[r²SCAN on HSE06 geometries] hexagonal lanthanum(III) oxide, Si(La)-Ge(La) pair, charge +1, spin 1/2, about C1 symmetry, nucleus: O with 1 Ge at 1.87 Å and 5 La at 2.76 to 3.01 Å, 1.87 Å from the atom with the most spin (remark: this charge is never the stable one; in a test radical the isotropic part was over 25% off the all-electron value): isotropic hyperfine parameter a for ¹⁷O = -52.1 MHz, axial component of the ¹⁷O hyperfine tensor, (A∥ − A_iso)/2 = -22.3 MHz
[r²SCAN-D4//ωB97X-D3(BJ)] gas-phase dissociation LaCl3(NMe3) → LaCl2(NMe3) + Cl (remark: not checked against measurements): 0 K bond dissociation energy = 5.60 eV
[optB86b-vdW] bilayer of WSiGeN4 (N-Si-N-W-N-Ge-N from the bottom) in AbBcBbA CaAbAaC stacking, atomic planes listed from the bottom, A/B/C for anions and a/b/c for cations (remark: not checked against measurements): absolute VBM position (referenced to the vacuum above) = -5.675 eV, CB edge position vs. top vacuum level = -4.645 eV
[LAK on r²SCAN geometries] amorphous oxide with a metal composition of In:Ga:Zn = 2:1:3, O atom (bonded to 4 Zn; 2.91 Å from the defect) at an O vacancy (charge 0; the missing O was bonded to 1 In, 1 Ga and 2 Zn; nearest metals Zn at 1.6 Å, Zn at 1.6 Å, In at 2.0 Å, Ga at 2.3 Å and Zn at 3.3 Å) (remark: such values missed their lab check; a learned potential made the glass): nuclear quadrupole coupling constant C_Q of ¹⁷O = -2.11 MHz
[DD-RSH-CAM] HfZrO4 (P-1), Ga on Hf's site, an ordered alloy (remark: this method missed its lab check): (+/−) defect level above the top of the valence band = 1.87 eV, (+/−) defect level below the bottom of the conduction band = 4.66 eV
[r²SCAN on HSE06 geometries] germanium (Ge), point defect Mn(i), charge state +1, total spin S = 2, near-C₃ᵥ symmetry, experimental lattice constants: total spin population on the Ge atoms = 0.17 electrons, total spin population on the Mn atoms = 3.83 electrons
[TASK] C on Si's site with added H near the interface of pseudomorphic Si0.75Ge0.25 on Si(001), 3.4 Å from interface 1 on the Si side (remark: one site in one model; the same calculation in HSE06 missed its lab check): thermodynamic charge transition level ε(0/-1) referenced to the Si0.75Ge0.25 valence band maximum = 0.65 eV
[PBEsol] bare Rh(111), band of the skeletal bend at CH bonded to two C and Rh (mixed with the skeletal bend at Rh bonded to two C and 9 Rh; the highest in wavenumber of 3 such; one mode per cell) at the reacting site before the step C5H5* + H* → CpH (earlier: CpH dissociates at a bond to H), 1.0 nm² cell (remark: such values missed their lab check in r2SCAN+rVV10): harmonic frequency = 740 cm-1